## Hf₂TiS₆ (space group C2/m), nanosheet, 1 layer
PBE+D3(BJ) results
E_vac − E_CBM: 5.57 eV

## PbSnSeTe (space group R3m), (11-20) surface, 6.7 Å film
PBE0@PBE results
VBM depth below vacuum: 5.08 eV